Calculated properties

| formula | symmetry | method | result |
|---|---|---|---|
| Hf2RhIr | Cmcm | r2SCAN meta-GGA | Vzz(Ir) 22.1 ×10²¹ V/m²; asymmetry parameter of the electric field gradient at Ir 0.39; unsigned quadrupole coupling constant (QCC) of Ir 437 MHz; Ir NQR frequency ν_NQR (highest line) 224 MHz |
| Pr3Au3Bi4 | I-43d | r2SCAN+rVV10 | Vzz(Au) -1.44 ×10²¹ V/m²; asymmetry parameter of the electric field gradient at Au 0.00; unsigned quadrupole coupling constant (QCC) of Au 19.1 MHz; Au NQR frequency ν_NQR (highest line) 9.55 MHz |